Simulation summary

isolated H adatom on W(211) by DFT-PBEsol → distance to the nearest W atom (at its lowest site) 1.89 Å, height above the clean surface's outermost atom (at its lowest site) 1.37 Å, Bader charge (at its lowest site) -0.45 e, magnitude of its Hirshfeld spin moment (at its lowest site) 0.00 μB